## P-4m2 InAlP2 with 6.8×10²⁰ C atoms/cm³ occupying 6.25% of the Al positions, ordered-alloy crystal, periodically repeated neutral dopant, fixed undoped r2SCAN cell, mirror-only (m) site, no spin–orbit coupling
TASK on r²SCAN geometries results
remark: not checked against measurements; another form is close in energy, and other methods may prefer it
theoretical average energy of the spin-majority C p gap state, referenced to the valence-band maximum: 0.46 eV
theoretical lower band edge of the majority-spin C p defect band within the gap, above EV: 0.39 eV
theoretical upper edge of the majority-spin carbon p level in the band gap above the valence-band maximum: 0.55 eV
degree of filling of the majority-spin carbon p level in the forbidden gap: 100 %
share on C of the majority-spin C p level in the gap: 32 %